Calculated properties

Within PBE0-D3(BJ)/SMD//B3LYP-D4 with no outer waters, [Au(NH3)3(H2O)]^3+ + NH3 <=> [Au(NH3)4]^3+ + H2O (aqueous) (remark: the same calculation in ωB97M-V/SMD missed its lab check; the method's mean absolute error on like measurements is 8.8 log units) is found to have a log K for binding at 25 °C of 17.1.
the gas-phase reaction Sn(NEtMe)2 → SnH(NEtMe) + MeN=CHMe was studied in PBE0-D3(BJ) (remark: not checked against measurements), where its single-step barrier height in enthalpy at 298 K equals 127.3 kJ/mol and its Δ‡S (one step, 298 K, 1 bar) equals 3 J/(mol K).
Within DD-r²SCAN, the point defect Rh_{Si} in β-Si3N4 (in its lowest form at each charge) (remark: the supercell may bias an open shell's anisotropy; not checked against measurements) is found to have a lowest eigenvalue of the elastic dipole tensor in charge state -1, with the Fermi level at the VBM (positive for lattice expansion) of 4.2 eV, an elastic dipole P_mid (intermediate eigenvalue, positive for outward expansion of the crystal), charge -1, EF = VBM of 18.5 eV and a largest principal elastic dipole component, q = -1, Fermi level referenced to and set at the VBM (positive sign for lattice dilation) of 22.1 eV.
Within r²SCAN+rVV10, the reaction GaCH3* → Ga* + CH3* (decomposition of an adsorbed fragment; the group's CH3 moves to a surface Ge atom that is two bonds from its site) bridging the two atoms of one dimer (Ge and Ge) on otherwise clean Si(001)-(2×1) with all first-layer atoms being Ge (2.36 nm² cell) (remark: the surface rearranged as it relaxed) is found to have a d(C–Ge) at the TS (bond formed) of 2.54 Å, a TS bond length of the Ga–C bond that is cleaved of 2.16 Å and a lower bound on the imaginary mode frequency at the first-order saddle point of 212 cm^-1.
The ligand transfer O* + SO2Cl2 → O-SO2Cl* + Cl*, which hands Cl to a top Mg atom (originally bonded to 5 O) on clean MgO(100) (1.41 nm² cell) was studied in ωB97M-V//r²SCAN+rVV10 (remark: not checked against measurements; the ligand ends on another atom), where its reaction energy relative to the separated reactants equals -1.75 eV.
a wurtzite-phase Al0.67Sc0.33N(0001) layer between two tantalum (110) contacts held at the same potential (8 cation planes thick, ordered alloy with zigzag chains of the rarer cation, bcc Ta strained to fit the film, single domain) was studied in RPBE on r²SCAN+rVV10 geometries (remark: the same calculation in HSE06 missed its lab check; the electrode is strained by up to 5.2%; an interface reacted), where its Schottky barrier for electrons ΦBn (P away from the contact) equals 0.76 eV, its n-type Schottky barrier with polarisation pointing towards the interface equals 0.84 eV, its p-type Schottky barrier with polarisation pointing away from the interface equals 2.21 eV and its depth of the valence-band maximum below the electrode Fermi level (P toward the interface) equals 2.13 eV.
Within LDA, the tetragonal P42/nmc phase of ZrO2 with Gd (6.25% of cation sites) and Sc (6.25% of cation sites), charge-balanced by vacancies on 3.12% of the O sublattice (stress-free, one quasi-random Zr28Gd2Sc2O62 cell) (remark: the same calculation in r2SCAN+rVV10 missed its lab check; a more distorted form of the stress-free polar phase is lower) is found to have a relative energy with respect to the ferroelectric Pca2_1 phase of -41.2 meV per formula unit.
The point defect Mo_{Ga} in wurtzite GaN [P6_3mc, hexagonal] (charge +1, 2 unpaired electrons, no free-carrier scattering, 1e20 defects/cm³, averaged over directions) was studied in PBEsol (partly with r²SCAN force constants) + T-matrix and Boltzmann transport (remark: the same calculation in r2SCAN missed its lab check on dopants that give free carriers; leaves out scattering by the defect's spin or reorientation; from a small supercell, whose images affect the defect strongly), where its κL (300 K, defect mass perturbation only) equals 190 W/mK.